Simulation summary

Cl–Si(100)(2×1) with one Si–Cl bond per dimer atom, surface Si atom (bonded to 4 Si, and to Ru of the adsorbate; 4.2 Å below the adsorbate-free surface's top heavy atom) beside reacted RuO4 (split into Ru (on Si) and 4 × O (on Si)), adsorbate coverage of 0.85 per nm² / PBEsol ΔSCF on r²SCAN+rVV10 geometries (remark: its lab check passed, but had no case like this; other products may be lower) / BE(Si 2p3/2) relative to E_vac of the surface prior to adsorption (single-line experimental calibration): 104.94 eV / binding energy offset of the silicon 2p3/2 photoemission peak from the substrate's own peak: -0.06 eV
bare Pnma-NiSi(010) (shortest cell edge along b), Si atom (in C2H6ClSi; bonded to 2 C and Cl, and to Si of the surface) of reacted SiMe2Cl2 (split into C2H6ClSi (on Ni and Si) and Cl (on Si)), adsorbate coverage of 0.89 per nm² / r²SCAN ΔSCF on r²SCAN+rVV10 geometries (remark: its lab check passed, but had no case like this; the thin slab distorts; the surface is metastable, as it has a lower form; other products may be lower) / Si 2p3/2 core-level binding energy (CLBE, Fermi-level reference, aligned to one measured peak): 100.62 eV / binding energy offset of the silicon 2p3/2 photoemission peak from the substrate's own peak: 1.05 eV / Si 2p3/2 XPS shift due to initial-state effects, measured from the substrate's own peak: -0.01 eV / Si 2p3/2 core-level shift from the substrate line (final-state part only): 1.06 eV
β-Si3N4(0001) with 6.0 NH2 and 6.0 NH per nm², Si atom (in SiH3; bonded to 3 H, and to N of the surface) of the adsorbed product of the step N-H* + Si2H6 → N-SiH3* + SiH4, coverage 0.67 per nm² / PBEsol ΔSCF on r²SCAN+rVV10 geometries (remark: its lab check passed, but had no case like this; the product may have lower forms) / BE(Si 2p3/2) relative to E_vac of the surface prior to adsorption (single-line experimental calibration): 105.11 eV / binding energy offset of the silicon 2p3/2 photoemission peak from the substrate's own peak: 0.56 eV
dried a-SiO2 with strained, exposed Si atoms and 1.4 free OH groups per nm², surface Si atom (bonded to 4 O, and to C of the adsorbate; 1.0 Å below the adsorbate-free surface's top heavy atom) beside intact adsorbed AlMe3, adsorbate coverage of 0.69 per nm² / r²SCAN ΔSCF on r²SCAN+rVV10 geometries (remark: its lab check passed, but had no case like this; one small patch, and a learned potential made the glass; the surface is metastable, as it has a lower form; partly dissociated, with a bond stretched by over 18%; at best metastable, as a reacted form is lower) / BE(Si 2p3/2) relative to E_vac of the surface prior to adsorption (single-line experimental calibration): 108.91 eV / binding energy offset of the silicon 2p3/2 photoemission peak from the substrate's own peak: 0.10 eV / Si 2p3/2 XPS shift due to initial-state effects, measured from the substrate's own peak: 0.47 eV / Si 2p3/2 core-level shift from the substrate line (final-state part only): -0.37 eV
bare CoSi2(111), ending in a Si-Co-Si trilayer, surface Si atom (bonded to 3 Co, and to N of the adsorbate; 0.1 Å above the adsorbate-free surface's top heavy atom; one of 2 alike) beside intact adsorbed HfCp(NMe2)3, coverage 0.91 per nm² / RPBE ΔSCF on r²SCAN+rVV10 geometries (remark: its lab check passed, but had no case like this) / Si 2p3/2 core-level binding energy (CLBE, Fermi-level reference, aligned to one measured peak): 99.48 eV / binding energy offset of the silicon 2p3/2 photoemission peak from the substrate's own peak: -0.02 eV
bare NiAl(110), Si atom (in Br3Si; bonded to 3 Br, and to Ni of the surface) of reacted SiBr4 (split into Br3Si (on Al and Ni) and Br (on Al and Ni)), coverage 1.08 per nm² / r²SCAN ΔSCF on r²SCAN+rVV10 geometries (remark: its lab check passed, but had no case like this; other products may be lower) / Si 2p3/2 core-level binding energy (CLBE, Fermi-level reference, aligned to one measured peak): 101.36 eV
clean monoclinic HfO2(-111) slab, Si atom (in SiH3; bonded to 3 H, and to O of the surface) of reacted SiH4 (split into SiH3 (on O) and H (on Hf)), adsorbate coverage of 0.76 per nm² / PBEsol ΔSCF on r²SCAN+rVV10 geometries (remark: its lab check passed, but had no case like this; other products may be lower) / BE(Si 2p3/2) relative to E_vac of the surface prior to adsorption (single-line experimental calibration): 105.77 eV
bare Ir(111), Si atom (bonded to 4 O) of intact adsorbed Si(OEt)4, coverage 0.98 per nm² / r²SCAN ΔSCF on r²SCAN+rVV10 geometries (remark: its lab check passed, but had no case like this) / Si 2p3/2 core-level binding energy (CLBE, Fermi-level reference, aligned to one measured peak): 102.54 eV
clean TiN(100), Si atom (bonded to H and 3 Cl, and to N of the surface) of intact adsorbed SiHCl3, adsorbate coverage of 0.86 per nm² / PBEsol ΔSCF on r²SCAN+rVV10 geometries (remark: its lab check passed, but had no case like this; at best metastable, as a reacted form is lower) / Si 2p3/2 core-level binding energy (CLBE, Fermi-level reference, aligned to one measured peak): 101.80 eV
Cu(111) (clean surface), Si atom (bonded to 2 H, and to 3 Cu of the surface) of intact adsorbed Si3H8, adsorbate coverage of 1.14 per nm² / RPBE ΔSCF on r²SCAN+rVV10 geometries (remark: its lab check passed, but had no case like this; partly dissociated, with a bond stretched by over 18%) / Si 2p3/2 core-level binding energy (CLBE, Fermi-level reference, aligned to one measured peak): 99.74 eV
bare Si0.5Ge0.5(100), with buckled dimers (p(2×2)), surface Si atom (bonded to 2 Si and Ge; 0.9 Å below the surface's top heavy atom) / PBEsol ΔSCF on r²SCAN+rVV10 geometries (remark: one random arrangement of the alloy; less sure, as electrons probably drifted into a level that the hole pulls down) / vacuum-referenced Si 2p3/2 core-level binding energy calibrated against one experimental peak: 104.35 eV / binding energy offset of the silicon 2p3/2 photoemission peak from the substrate's own peak: 0.05 eV